Calculated properties

| crystal | case | theory | remark | ⟨dNN⟩ around V [Å] | V off-center displacement [Å] | total magnetization per dopant atom [Bohr magnetons] | average first-shell distance around the replaced atom in the undoped lattice [Å] |
|---|---|---|---|---|---|---|---|
| Si (Fd-3m) with V on 0.781% of the Si sites (3.9×10²⁰ cm⁻³) | periodic array of neutral dopants, at the undoped r2SCAN lattice, site symmetry -43m | r²SCAN | not checked against measurements | 2.446 | 0.00 | 2.73 | 2.357 |